Simulation summary

According to DFT-r2SCAN, Sr<sub>2</sub>YZn<sub>6</sub> (space group No. 191) has a mean atomic volume of 23.0 Å³ per atom.